1. fluorinated monoclinic HfO2(-111), with 18.3 F per nm², Cl atom (bonded to Ti; one of 3 alike) of intact adsorbed TiCl4, coverage 0.76 per nm²: PBEsol ΔSCF on r2SCAN+rVV10 geometries (remark: its lab check passed, but had no case like this; the surface is metastable, as it has a lower form; partly dissociated, with a bond stretched by over 18%; a bond of the surface opens) Cl 2p3/2 core ionization energy (relative to the vacuum level of the surface with no adsorbate, calibrated using one experimental peak) 204.96 eV